Relaxed structures from a DFT study of interstitial O near the interface of SiO2 on the polar faces of 4H-SiC (model 3)

They can include metastable forms and reference structures, such as a clean host or a free molecule. Learned potentials proposed many of the starting structures, and made any amorphous part.

A periodic cell (C182H16O125Si238, charge -2), relaxed in HSE06:
561
Lattice="10.6704 11.089 0 -11.524 11.089 0 -0.2774 0.1456 26.3739" pbc="T T T"
C 4.108 4.493 0.613
C 3.27 7.481 0.589
C 3.685 15.59 0.608
C 2.838 18.582 0.597
C 0.024 0.062 0.748
C -0.976 3.018 0.741
C 5.502 9.646 0.684
C -5.598 9.654 0.688
C -3.497 11.884 0.677
C 7.6 11.883 0.67
C -6.504 12.619 0.711
C 4.595 12.618 0.706
C -1.401 14.107 0.738
C -4.4 14.857 0.688
C 6.699 14.856 0.692
C 1.947 2.188 0.757
C 1.145 5.224 0.756
C -1.809 5.971 0.806
C -4.793 6.715 0.769
C 6.304 6.711 0.769
C 0.327 8.174 0.798
C -2.593 8.983 0.822
C 8.506 8.984 0.806
C -8.704 10.419 0.823
C 2.404 10.414 0.834
C -0.396 11.146 0.752
C 1.523 13.275 0.753
C 0.72 16.314 0.753
C -2.234 17.062 0.794
C -0.102 19.265 0.797
Si -7.821 13.844 1.247
Si 3.281 13.845 1.238
Si 0.717 3.502 1.348
Si -2.259 4.246 1.331
Si 2.858 5.742 1.27
Si -6.094 7.947 1.305
Si 5.003 7.944 1.304
Si -6.925 10.889 1.283
Si 4.183 10.885 1.281
Si -1.758 12.357 1.281
Si 9.333 12.358 1.279
Si -4.795 13.121 1.316
Si 6.305 13.118 1.312
Si 0.294 14.59 1.345
Si -2.685 15.337 1.325
Si -5.689 16.074 1.308
Si 5.412 16.073 1.308
Si 2.433 16.835 1.269
Si -3.503 18.3 1.345
Si -0.113 6.458 1.376
Si -3.076 7.208 1.355
Si 2.026 8.658 1.371
Si -0.875 9.449 1.411
Si -3.929 10.188 1.371
Si 7.169 10.187 1.361
Si -0.539 17.55 1.373
Si 1.592 19.755 1.375
Si -1.305 20.541 1.405
Si -9.913 11.637 1.619
Si 1.193 11.635 1.624
C 0.741 3.5 3.238
C -2.248 4.238 3.224
C 2.879 5.731 3.182
C -3.087 7.218 3.238
C -6.094 7.944 3.201
C 5.004 7.942 3.202
C -3.936 10.165 3.243
C 7.163 10.163 3.238
C -6.938 10.889 3.198
C 4.164 10.888 3.199
C -1.799 12.367 3.203
C 9.297 12.366 3.204
C -4.802 13.112 3.203
C 6.296 13.11 3.203
C -7.808 13.851 3.172
C 3.291 13.852 3.167
C 0.316 14.59 3.235
C -2.674 15.329 3.218
C -5.672 16.071 3.198
C 5.426 16.071 3.199
C 2.453 16.822 3.181
C -3.512 18.308 3.232
C -0.103 6.461 3.258
C 2.036 8.667 3.26
C -0.924 9.428 3.287
C -0.53 17.551 3.255
C 1.607 19.759 3.262
C -1.352 20.518 3.284
C -9.917 11.633 3.411
C 1.183 11.633 3.414
Si 2.453 4.003 3.832
Si -3.527 5.475 3.841
Si 4.578 6.218 3.834
Si 6.718 8.435 3.848
Si -5.23 11.388 3.846
Si 5.871 11.386 3.847
Si -3.089 13.6 3.837
Si 8.007 13.598 3.841
Si -6.094 14.346 3.821
Si 5.006 14.344 3.82
Si 2.029 15.092 3.829
Si -3.954 16.567 3.837
Si 4.152 17.306 3.833
Si 0.304 1.794 3.909
Si -0.538 4.737 3.866
Si 1.607 6.946 3.873
Si -1.376 7.698 3.882
Si -4.38 8.434 3.85
Si -7.361 9.17 3.861
Si 3.739 9.17 3.862
Si 0.765 9.886 3.945
Si -2.222 10.654 3.874
Si 8.874 10.654 3.874
Si -8.188 12.138 3.887
Si 2.915 12.138 3.885
Si -0.119 12.883 3.908
Si -0.964 15.828 3.862
Si 1.179 18.036 3.871
Si -1.803 18.789 3.88
Si 0.334 20.977 3.946
C 2.459 4 5.733
C -3.521 5.474 5.735
C 4.584 6.217 5.729
C -4.378 8.427 5.741
C 6.72 8.429 5.742
C -5.226 11.382 5.738
C 5.873 11.381 5.74
C -3.088 13.601 5.733
C 8.009 13.599 5.738
C -6.084 14.345 5.718
C 5.015 14.343 5.72
C 2.035 15.089 5.732
C -3.948 16.566 5.732
C 4.158 17.304 5.728
C 0.318 1.787 5.788
C -0.527 4.739 5.757
C 1.609 6.951 5.763
C -1.379 7.695 5.77
C -7.361 9.172 5.755
C 3.737 9.173 5.756
C 0.76 9.9 5.817
C -2.23 10.647 5.764
C 8.867 10.647 5.766
C -8.198 12.133 5.771
C 2.902 12.133 5.771
C -0.107 12.877 5.785
C -0.953 15.829 5.754
C 1.183 18.04 5.762
C -1.806 18.786 5.77
C 0.331 20.99 5.819
Si -4.801 13.11 6.346
Si -5.659 16.073 6.347
Si 5.438 16.07 6.349
Si 0.756 3.513 6.388
Si -2.234 4.241 6.361
Si 2.886 5.72 6.376
Si -0.096 6.464 6.391
Si -3.09 7.199 6.368
Si -6.085 7.934 6.37
Si 5.013 7.936 6.371
Si 2.04 8.668 6.411
Si -0.954 9.414 6.413
Si -3.942 10.147 6.369
Si 7.156 10.148 6.374
Si -6.928 10.892 6.381
Si 4.171 10.892 6.384
Si -9.916 11.641 6.408
Si 1.184 11.641 6.404
Si -1.811 12.373 6.383
Si 9.285 12.372 6.389
Si 6.297 13.108 6.353
Si -7.785 13.862 6.368
Si 3.315 13.861 6.369
Si 0.331 14.603 6.385
Si -2.661 15.333 6.356
Si 2.46 16.809 6.375
Si -0.523 17.555 6.389
Si -3.517 18.29 6.368
Si 1.612 19.758 6.411
Si -1.382 20.505 6.417
C -2.223 4.243 8.239
C -3.081 7.199 8.247
C -4.799 13.105 8.225
C 6.298 13.102 8.233
C -7.789 13.858 8.245
C 3.309 13.858 8.247
C -2.65 15.336 8.234
C -5.659 16.073 8.229
C 5.438 16.069 8.232
C -3.508 18.291 8.249
C 0.762 3.51 8.274
C 2.883 5.722 8.261
C -0.089 6.472 8.276
C -6.086 7.929 8.254
C 5.012 7.932 8.256
C 2.036 8.672 8.296
C -0.949 9.416 8.3
C -3.937 10.136 8.252
C 7.16 10.138 8.26
C -6.933 10.887 8.259
C 4.165 10.888 8.263
C -9.919 11.64 8.299
C 1.18 11.64 8.295
C -1.804 12.366 8.255
C 9.292 12.366 8.262
C 0.337 14.601 8.271
C 2.457 16.811 8.262
C -0.515 17.563 8.277
C 1.609 19.761 8.298
C -1.377 20.508 8.306
Si -3.938 3.747 8.837
Si -4.366 14.84 8.83
Si 2.042 2.28 8.921
Si -0.948 2.998 8.884
Si 4.155 4.487 8.883
Si 1.181 5.235 8.915
Si -1.795 5.974 8.883
Si -4.786 6.708 8.863
Si 6.311 6.71 8.866
Si 3.309 7.436 8.92
Si -2.65 8.911 8.92
Si -5.649 9.652 8.879
Si 5.448 9.655 8.887
Si -8.639 10.4 8.918
Si 2.461 10.398 8.918
Si -0.532 11.142 8.931
Si 10.564 11.146 8.942
Si -3.512 11.867 8.857
Si 7.588 11.867 8.874
Si -6.516 12.621 8.863
Si 4.58 12.622 8.873
Si 1.617 13.368 8.918
Si -1.375 14.089 8.872
Si 3.727 15.574 8.885
Si 0.756 16.326 8.913
Si -2.222 17.067 8.881
Si 2.882 18.524 8.921
Si -3.078 20.003 8.927
Si 0.331 8.19 8.95
Si -0.096 19.284 8.95
C -3.931 3.747 10.694
C -4.775 6.71 10.734
C -3.515 11.852 10.724
C 7.587 11.853 10.746
C -6.521 12.616 10.737
C -1.372 14.077 10.747
C -4.358 14.841 10.69
C -5.202 17.802 10.738
C -0.943 2.985 10.759
C 1.177 5.237 10.805
C -1.776 5.976 10.76
C 3.301 7.431 10.82
C -2.636 8.899 10.828
C -5.648 9.642 10.757
C 5.448 9.647 10.767
C -8.64 10.404 10.809
C 2.459 10.401 10.806
C -0.537 11.149 10.837
C 4.572 12.62 10.751
C -9.474 13.375 10.822
C 1.621 13.374 10.821
C -7.374 15.575 10.767
C 3.719 15.574 10.771
C 0.752 16.329 10.808
C -2.202 17.071 10.762
C 2.874 18.518 10.826
C -3.064 19.991 10.838
C -0.111 0.064 10.851
C 0.338 8.201 10.865
C -0.088 19.298 10.867
Si -2.212 4.241 11.316
Si -5.22 4.98 11.294
Si -4.796 13.105 11.269
Si 6.3 13.104 11.289
Si -2.64 15.333 11.304
Si -5.649 16.074 11.298
Si 0.743 3.514 11.423
Si -3.069 7.151 11.432
Si -6.068 7.911 11.382
Si 5.024 7.915 11.387
Si -3.936 10.132 11.378
Si 7.157 10.134 11.401
Si -6.917 10.885 11.377
Si 4.176 10.889 11.392
Si 1.184 11.643 11.437
Si -9.915 11.651 11.448
Si -1.853 12.377 11.423
Si 0.315 14.602 11.407
Si -3.499 18.246 11.438
Si 2.873 5.701 11.465
Si -0.087 6.467 11.476
Si -9.043 8.696 11.493
Si 2.051 8.691 11.493
Si -0.942 9.431 11.52
Si 9.249 12.383 11.461
Si -7.752 13.861 11.452
Si 3.338 13.865 11.466
Si 2.449 16.788 11.474
Si -0.51 17.566 11.465
Si -1.373 20.528 11.529
C -2.182 4.252 13.128
C -5.24 4.987 13.099
C -4.798 13.083 13.074
C 6.294 13.079 13.093
C -2.611 15.345 13.123
C -5.665 16.081 13.11
C -3.947 10.106 13.248
C -6.891 10.876 13.25
C 0.725 3.524 13.291
C -3.066 7.104 13.348
C -6.062 7.877 13.251
C 5.028 7.877 13.251
C 7.143 10.103 13.271
C 4.195 10.883 13.266
C -9.908 11.685 13.328
C 1.185 11.678 13.314
C -1.908 12.39 13.345
C 0.285 14.608 13.282
C 2.867 5.679 13.397
C -0.066 6.476 13.383
C -9.007 8.724 13.423
C 2.084 8.717 13.417
C 9.2 12.398 13.4
C -7.704 13.862 13.403
C 3.372 13.872 13.432
C 2.443 16.765 13.429
C -0.483 17.578 13.381
C -3.493 18.194 13.359
C -0.934 9.459 13.478
C -1.364 20.554 13.487
Si -4.348 8.347 13.827
Si -5.189 11.419 13.754
Si 5.901 11.418 13.792
Si -0.181 12.883 13.834
Si -3.237 13.744 13.844
Si 0.263 1.822 13.897
Si -2.815 2.665 13.874
Si -0.581 4.747 13.947
Si -3.556 5.259 13.863
Si 4.62 6.138 13.855
Si 6.734 8.342 13.853
Si -7.229 9.159 13.95
Si -8.144 12.11 13.896
Si 2.941 12.114 13.911
Si -5.869 14.389 13.861
Si 5.225 14.391 13.874
Si -1.006 15.85 13.884
Si -3.986 16.354 13.868
Si 4.216 17.223 13.856
Si 2.425 3.915 13.999
Si 1.643 6.987 14.038
Si -1.378 7.673 14.017
Si 3.855 9.159 13.952
Si -2.312 10.658 13.991
Si 8.772 10.662 14.035
Si 1.967 14.999 14.03
Si 1.233 18.088 14.035
Si -1.806 18.775 14.013
Si -10.278 10.001 14.07
Si 0.823 9.991 14.073
C -3.957 3.742 15.078
C -4.361 14.816 15.082
O -4.378 8.25 15.448
O -5.064 11.643 15.367
O 6.022 11.637 15.398
O -0.332 12.957 15.442
O 0.196 1.949 15.506
O -0.875 4.742 15.537
O -6.226 5.93 15.461
O 4.784 5.908 15.463
H -1.414 7.646 15.495
O 6.668 8.179 15.466
O -8.033 11.884 15.505
O 3.007 11.951 15.527
O -1.309 15.916 15.513
H -1.825 18.734 15.494
O 2.228 3.615 15.612
O -6.852 9.128 15.576
O 4.229 9.153 15.567
O -2.638 10.682 15.621
O 1.761 7.185 15.655
O 1.056 10.25 15.707
O -10.052 10.251 15.708
O 8.431 10.646 15.65
O 1.628 14.716 15.656
O 1.359 18.287 15.669
H -3.933 3.759 16.158
H -4.369 14.811 16.167
Si -3.989 11.093 16.439
Si 1.185 2.724 16.548
Si -5.534 8.723 16.476
Si 5.524 8.719 16.49
Si 7.09 11.108 16.508
Si 0.604 13.721 16.509
Si -9.066 11.252 16.576
Si 2.021 11.251 16.605
Si 4.57 6.031 17.058
Si -0.987 15.962 17.098
Si 4.321 17.1 17.067
Si -0.803 4.675 17.229
Si 1.689 6.687 17.218
Si 1.466 17.833 17.223
O -4.797 9.938 17.256
O 6.303 9.899 17.257
O 1.29 12.525 17.321
O -9.681 12.55 17.312
O -1.923 3.404 17.413
O 0.338 5.938 17.388
O 3.041 5.82 17.459
O -5.864 7.511 17.485
O 5.103 7.51 17.475
O -3.635 12.276 17.459
O 7.484 12.278 17.473
O -0.405 14.508 17.498
O 0.189 16.949 17.481
O 2.777 16.951 17.465
O 0.447 3.6 17.624
O -8.338 10.503 17.8
O 2.797 10.557 17.814
O 5.114 15.917 17.782
O -6.118 15.95 17.785
O -2.166 16.562 18.035
O -1.842 5.706 18.105
O 1.77 7.816 18.385
Si 7.959 13.515 18.377
O 1.427 18.914 18.424
Si -3.955 12.764 18.944
O -4.536 14.267 18.951
O 6.733 14.325 19.069
Si -5.838 15.206 19.182
Si 5.396 15.179 19.21
Si -8.5 10.53 19.41
Si 2.67 10.566 19.439
Si -1.885 17.357 19.448
O -0.989 18.724 19.414
Si -1.457 6.408 19.49
O -0.578 7.783 19.529
O -1.84 1.776 19.598
O 5.583 11.666 19.571
O -7.079 14.279 19.649
Si 0.952 8.287 19.707
O -5.02 11.785 19.689
O 4.121 14.31 19.673
Si 0.503 19.302 19.71
O -9.923 9.823 19.809
O 1.2 9.893 19.778
O -2.562 12.708 19.767
O -7.256 9.621 19.928
O 3.762 9.498 19.973
O -3.335 17.779 19.98
O -8.449 12.022 20.055
O 2.68 12.048 20.097
O -2.862 6.836 20.178
O -5.051 5.278 20.292
O -5.521 16.317 20.306
O -0.664 5.273 20.384
O -1.117 16.282 20.399
O 5.91 7.888 20.503
O -5.222 7.893 20.574
Si -4.299 6.587 20.829
Si -7.702 13.278 20.764
Si 3.542 13.259 20.779
Si -4.742 17.66 20.756
Si -6.324 8.955 21.067
Si 4.808 8.954 21.073
Si 5.771 11.68 21.098
O 1.445 7.704 21.158
Si 8.62 12.812 21.188
O 0.935 18.728 21.175
Si -5.264 11.716 21.3
Si -2.478 12.764 21.371
O 7.193 12.283 21.685
O -6.514 12.657 21.679
O 2.539 14.166 21.717
O -1.721 3.21 21.754
Si -0.772 4.504 21.792
O -5.533 10.195 21.771
O 5.559 10.173 21.808
O 4.635 12.671 21.804
O -8.635 14.127 21.764
O -2.057 14.238 21.818
Si -1.147 15.562 21.842
O 9.679 11.806 21.932
O -1.434 11.704 21.988
O -3.935 12.35 21.972
O 2.763 5.689 22.088
O 3.913 8.058 22.097
O -7.304 8.176 22.078
O 2.375 16.815 22.11
Si 2.518 7.285 22.28
O -4.384 17.456 22.33
Si 2.039 18.383 22.308
O 0.658 4.131 22.443
O -4.04 6.353 22.425
O 0.301 15.236 22.438
Si 2.254 4.253 22.616
Si 1.911 15.337 22.594
O -1.473 5.54 22.806
O -1.887 16.561 22.854
O -2.326 9.603 23.28
O 8.767 9.684 23.259
Si -2.859 5.973 23.444
Si -1.6 11.041 23.44
Si 9.475 11.143 23.374
Si -3.274 17.095 23.426
O 2.046 7.585 23.855
O 1.583 18.705 23.873
O -11.257 11.121 24.092
O -0.134 11.055 24.118
O 2.682 4.191 24.203
O 2.296 15.285 24.194
O -2.826 18.399 24.25
O -2.466 7.256 24.336
Si -3.035 8.73 24.439
O 8.568 11.958 24.431
Si -3.432 19.861 24.406
O -3.306 4.895 24.539
O -4.643 8.668 24.536
O -2.516 11.882 24.462
O -3.845 16.09 24.533
O 6.49 8.628 24.553
O -6.28 15.149 24.639
O 4.861 15.269 24.627
O -7.142 9.13 24.712
O 3.979 9.09 24.708
O -5.173 11.15 24.699
O 5.953 11.101 24.695
O 6.656 13.517 24.683
O -4.312 13.559 24.677
O 4.093 6.378 24.78
O 3.639 17.513 24.779
Si 3.184 7.711 25.042
Si 3.895 4.799 25.108
Si -7.937 7.747 25.058
Si 3.483 15.926 25.105
Si -5.72 9.702 25.206
Si 5.398 9.668 25.195
Si -3.935 12.098 25.197
Si 7.149 12.09 25.181
Si -4.783 14.981 25.208
Si 6.325 14.972 25.21
Si -10.73 11.509 25.553
Si 0.389 11.493 25.569
O 1.355 1.982 25.734
O 0.929 13.063 25.73
O -2.546 9.41 25.814
O 8.576 9.42 25.803
O -9.385 10.567 25.792
O 1.735 10.561 25.802
H -1.22 3.19 26.018
H 0.813 5.36 26.032
H -5.051 6.861 26.048
H 6.045 6.859 26.049
H 4.33 12.745 25.982
H -6.776 12.753 25.987
H -1.642 14.275 26.015
H 0.39 16.45 26.029
H -2.058 6.133 26.091
H 0.047 8.327 26.076
H -2.481 17.228 26.079
H -0.381 19.421 26.075
